First-principles data

Calculations on the Li_i defect in C-type Dy2O3 with r²SCAN yield a Bader charge of the Li atom (defect charge +1) of 0.86 e.
Calculations on Li on Si's site in 3C-SiC (F-43m) with r²SCAN yield a Bader charge of the Li atom (defect charge 0) of 0.86 e, a Bader charge of the Li atom (defect charge -1) of 0.85 e and a Bader charge of the Li atom (defect charge -2) of 0.84 e.
With r²SCAN, we obtain for the Li_Si defect in alpha-quartz O2Si (P3221) (remark: this charge state isn't settled) a Bader charge of the Li atom (defect charge +3) of 0.91 e, a Bader charge of the Li atom (defect charge +2) of 0.90 e, a Bader charge of the Li atom (defect charge 0) of 0.90 e and a Bader charge of the Li atom (defect charge -3) of 0.89 e.
With r2SCAN+rVV10, we obtain for Li on Cd's site in wurtzite CdSe (P63mc) a Bader charge of the Li atom (defect charge -1) of 0.88 e.
Calculations on the Li_Si defect in ordered Ge0.25Si0.75 (P-4m2) (at the 2g position of the ordered alloy, a site surrounded by 2 Si and 2 Ge atoms at 2.38 Å on average) with r²SCAN (remark: may be far off, from a poor partition) yield a Bader charge of the Li atom (defect charge 0) of 0.83 e and a Bader charge of the Li atom (defect charge -2) of 0.81 e.